Calculated properties

Calculations on K₂PbUO₆ (space group Fm3̄m, no. 225) with r²SCAN yield a mean Bader basin volume (K) of 17.9 Å³, a mean Bader basin volume (Pb) of 13.7 Å³, a mean Bader basin volume (U) of 13.9 Å³ and a mean Bader basin volume (O) of 14.8 Å³.